Simulation summary

Within DFT-HSE06, LaOsSi$_3$ [No. 107] (at the lattice parameters of LaFeSi$_3$) (remark: without LO-TO splitting) is found to have a highest Γ-point phonon frequency of 449 cm-1. ordered Mg$_{0.5}$Hg$_{0.5}$O [No. 166] was studied in PET-OMAD-S (machine-learned potential) (remark: without LO-TO splitting), where its highest Γ-point phonon frequency equals 655 cm-1. Within PBEsol+D3(BJ), Cd$_5$MgTe$_6$ [No. 6] is found to have an energy of mixing ΔE$_{mix}$ (reference states: MgTe and CdTe, both in space group R3m) of 1.473 meV per atom. CaCs$_2$O$_8$S$_2$ [No. 166] was studied in HSE06+BSE, where its binding energy E$_b$ of the lowest-energy direct exciton equals 1.124 eV and its refractive index at 589 nm including excitonic effects equals 1.715. Within DFT-r2SCAN, BaPtCu4 [P-6m2] is found to have a N(E) within ~0.2 eV of E$_F$ of 0.286 states/eV per atom, an orientationally averaged unscreened plasma frequency of 3.824 eV, an in-plane Drude plasma frequency of 3.450 eV, a c-axis unscreened plasma energy of 4.480 eV, a ρ × λ (directional average) of 21.77 10⁻¹⁶ Ω m² and a resistivity–mean free path product in the basal plane of 25.22 10⁻¹⁶ Ω m². AgC$_2$N$_3$ [No. 62] (uniaxial strain ε = -2% along [001]) was studied in GW (G₀W₀@PBE), where its theoretical bandgap equals 5.51 eV. Within OFR2, In$_5$Ni$_4$Sn$_3$ [No. 215] (remark: doubtful: the k-mesh, or the interpolation on it, may be too coarse) is found to have a N(E) within ~0.4 eV of E$_F$ of 0.452 states/eV per atom. Within HLE16, Br$_4$Cl$_2$NaTeTl [No. 5] is found to have a harmonic mean of the directional hole effective masses of 1.710 m0. Within DFT-PBEsol, Sn2Ge3Se2TeS2 [Cm] is found to have a formation energy from the elements of -0.27 eV atom⁻¹. Within evGW0@r2SCAN, AsCuNa$_2$S$_4$ [No. 121] (at the lattice parameters of Na$_2$CuSbS$_4$) is found to have a theoretical bandgap of 1.89 eV. As$_2$S$_6$Sn$_3$ [No. 147] was studied in DFT-r2SCAN (remark: doubtful), where its electron effective mass equals 0.40 m0. BaCuGe [P-6m2] was studied in DFT-PBEsol, where its phonon contribution to the basal-plane electrical resistivity at 300 K equals 30.25 μΩ-cm, its phonon resistivity ρ$_{ph}$ parallel to c at T = 300 K equals 274.5 μΩ-cm, its electron-phonon coupling constant λ equals 0.636 and its electron MFP at 300 K equals 4.510 nm. MgPb$_6$Se$_7$ [No. 139] (at the lattice parameters of Pb$_6$CdSe$_7$) was studied in SevenNet-0 (machine-learned potential) (remark: without LO-TO splitting), where its highest Γ-point phonon frequency equals 251 cm-1. AlAs [P42/mnm] (-3.6% uniaxial strain along [110], other dimensions held) was studied in DFT-HSE06, where its theoretical bandgap equals 1.92 eV. Experimentally, unstrained AlAs (F-43m) has a band gap of 2.17 eV (indirect, approximate). Within r2SCAN+SOC, AuV [No. 129] is found to have a N(E) within ~0.2 eV of E$_F$ of 0.609 states/eV per atom, a max. atomic spin moment m$_s$ of 0.812 Bohr magnetons and a magnitude of the largest atomic orbital magnetic moment of 0.003 Bohr magnetons. Within DFT-PBEsol, CuAl2-type BFe$_2$ (16 GPa) is found to have a net spin moment of 0.92 Bohr magnetons per atom. Experiment gives BFe2 (CuAl2 type, I4/mcm) at ambient pressure a saturation moment per atom of 1.27 μB. Within HISS, As$_4$Ga$_2$Sr$_3$ [No. 15] is found to have an atomic volume of 26.9 Å³/atom. Within DFT-PBEsol, Au$_3$InSc$_4$ [No. 166] ((10$\bar{1}$0)-plane biaxial strain: +2%, cell clamped out of plane) is found to have a N(E) within ~0.2 eV of E$_F$ of 0.837 states/eV per atom, a strain energy per atom of 10.88 meV per atom and an average in-plane stress (σ$_{xx}$ + σ$_{yy}$)/2 (tensile > 0) of 4.180 GPa. CdPb$_3$Te$_4$ [No. 47] ((001) plane strained biaxially by -1%) was studied in PET-OMAD-S (machine-learned potential), where its atomic volume equals 31.4 Å³/atom. YTiNO2 [I212121] was studied in DFT-HSE06, where its theoretical minimum direct band gap equals 2.772 eV. Within r2SCAN+rVV10, Nb$_2$Pd [No. 69] ((100) plane strained biaxially by +0.5%) is found to have an atomic volume of 16.7 Å³/atom. Within PET-OMat-S (machine-learned potential), BaPt2B2C [I4/mmm] is found to have a lowest q = 0 optical phonon frequency ν$_{opt}$ (minus sign if imaginary) of 91.92 cm-1. BaGa$_2$Ni [No. 166] was studied in HSE12s, where its N(E) within ~0.2 eV of E$_F$ equals 0.630 states/eV per atom and its average Fermi velocity equals 5.119 10⁵ m/s. IrRe$_3$ [No. 221] was studied in DFT-HSE06, where its N(E) within ~0.2 eV of E$_F$ equals 0.579 states/eV per atom and its average Fermi velocity equals 6.695 10⁵ m/s.